DFT results

| Crystal | System | Functional | Remark | Result |
|---|---|---|---|---|
| polar orthorhombic (Pca21) ZrO2 with Al on 6.25% of the cation sites and compensating vacancies on 1.56% of the O sites | (111) film at -1% biaxial strain, one quasi-random Zr30Al2O63 cell, lowest unconstrained path found for polarization reversal in 32 formula units | r²SCAN+rVV10 | not checked against measurements; the polar phase is strongly distorted | switching barrier Eb 16.8 meV per formula unit |
| polar orthorhombic (Pca21) ZrO2 with Ce on 6.25% of the cation sites | (001) film at -3% biaxial strain, one quasi-random Zr30Ce2O64 cell, lowest unconstrained path found for polarization reversal in 32 formula units | HSE06 on r²SCAN+rVV10 geometries | not checked against measurements; the path passes a structure below both polar states | switching barrier Eb 37.4 meV per formula unit |
| wurtzite GaN with 8.33% Mg on the cation sublattice and 8.33% O on the anion sublattice | stress-free, one quasi-random Ga44Mg4N44O4 cell, uniform polarization reversal through the layered hexagonal structure | r²SCAN+rVV10 | not checked against measurements | switching barrier Eb 412.1 meV per formula unit; energy of the switched state relative to the initial state, with the dopant sites unchanged 0.2 meV per formula unit |
| Lu-doped wurtzite AlN with Lu on 4.17% of cation sites | stress-free, one quasi-random Al46Lu2N48 cell, uniform polarization reversal through the layered hexagonal structure | PBEsol | not checked against measurements | switching barrier Eb 183.8 meV per formula unit; energy of the switched state relative to the initial state, with the dopant sites unchanged 0.0 meV per formula unit; half of the polarisation reversal 2P_s along the c-axis 130.9 μC/cm2 |
| Hf0.5Zr0.5O2 (Pca2₁) | (111) film at +3% biaxial strain, one quasi-random Hf16Zr16O64 cell, lowest unconstrained path found for polarization reversal in 32 formula units | HSE06 on r²SCAN+rVV10 geometries | not checked against measurements | switching barrier Eb 20.0 meV per formula unit |
| polar orthorhombic (Pca21) Hf0.25Zr0.75O2 with Ce on 3.12% of the cation sites | stress-free, one quasi-random Zr24Hf7CeO64 cell, uniform polarization reversal with oxygen crossing the cation planes, through Pbcm | PBEsol | not checked against measurements | switching barrier Eb 141.3 meV per formula unit; energy of the switched state relative to the initial state, with the dopant sites unchanged -0.2 meV per formula unit; half of the polarisation reversal 2P_s along the c-axis 67.3 μC/cm2 |
| In-doped wurtzite ZnO with In on 4.17% of cation sites and charge-compensating vacancies on 2.08% of cation sites | stress-free, one quasi-random Zn45In2O48 cell, uniform polarization reversal through the layered hexagonal structure | HSE06 on r²SCAN+rVV10 geometries | not checked against measurements | switching barrier Eb 105.6 meV per formula unit |
| Ga-doped wurtzite Al0.67Sc0.33N with Ga on 16.7% of cation sites | (0001) film at +1% biaxial strain, one quasi-random Al24Sc16Ga8N48 cell, lowest unconstrained path found for polarization reversal in 48 formula units | LDA | not checked against measurements | switching barrier Eb 67.2 meV per formula unit |